DFT results

## Y–vacancy pair in polar HfO₂ (four-coordinated vacancy site, Δμ(O) = −4.5 eV)
r²SCAN (Freysoldt) results
energy depth of the first captured electron: 2.10 eV
vertical trap depth of the first electron: 3.21 eV
U parameter of the defect centre: 0.461 eV
binding energy: 0.695 eV